Computed values

According to rev-vdW-DF2//r2SCAN+rVV10, HF adsorbed on fluorinated bixbyite In2O3(111), with 3.4 bridging F per nm² (coverage 0.56 per nm², intact) (remark: not checked against measurements; partly dissociated, with a bond stretched by over 18%; at best metastable, as a reacted form is lower in r2SCAN+rVV10; a bond of the surface opens) has an adsorption energy, defined as E(adsorbate/surface) − E(surface) − E(free adsorbate) of -0.93 eV.

At the ωB97M-V//r2SCAN+rVV10 level, benzene adsorbed on bare monoclinic ZrO2(-111) (coverage 0.75 per nm², intact) shows an adsorption energy, defined as E(adsorbate/surface) − E(surface) − E(free adsorbate) of -1.00 eV.

According to r2SCAN+rVV10, trifluoroacetylacetone (enol) adsorbed on bare Ir(111) (adsorbed without dissociation, 0.98/nm²) (remark: this method missed its lab check) has an adsorption energy, defined as E(adsorbate/surface) − E(surface) − E(free adsorbate) of -1.96 eV.

At the rev-vdW-DF2//r2SCAN+rVV10 level, acetylacetone (enol) adsorbed on bare β-Ga2O3(010) (adsorbed without dissociation, 0.73/nm²) (remark: the surface is metastable, as it has a lower form; at best metastable, as a reacted form is lower in r2SCAN+rVV10; a bond of the surface opens) shows an adsorption energy, defined as E(adsorbate/surface) − E(surface) − E(free adsorbate) of -1.86 eV.

According to RPBE-D3//r2SCAN+rVV10, GeH₄/α-cristobalite SiO₂(101), surface groups: 2.4 OSiMe3 nm⁻² + 2.4 OH nm⁻² (adsorbed without dissociation, 0.61/nm²) (remark: not checked against measurements; one of several forms of this termination) has an adsorption energy, defined as E(adsorbate/surface) − E(surface) − E(free adsorbate) of -0.24 eV.

According to r2SCAN+rVV10, CoCp2 adsorbed on bare monoclinic HfO2(-111) (adsorbed without dissociation, 0.76/nm²) (remark: not checked against measurements) has an adsorption energy, defined as E(adsorbate/surface) − E(surface) − E(free adsorbate) of -1.12 eV.

According to r2SCAN+rVV10//rev-vdW-DF2, RuO₂ on C-precovered Ru(0001) (3.9 C/nm²) (slab cell with a surface area of 1.02 nm²) (remark: the same calculation in rev-vdW-DF2 missed its lab check on clean surfaces; the search may have missed a lower arrangement of the layer) has an energy of adsorption (negative = exothermic) of -4.98 eV and an adsorption energy difference from the bare surface (positive if weaker) of 0.53 eV.

At the RPA+rSE@PBEsol//r2SCAN+rVV10 level, NH3 adsorbed on Si(100)-(2×1), with one F on each dimer atom (coverage 0.85 per nm², intact) (remark: not checked against measurements) shows an adsorption energy, defined as E(adsorbate/surface) − E(surface) − E(free adsorbate) of -0.58 eV.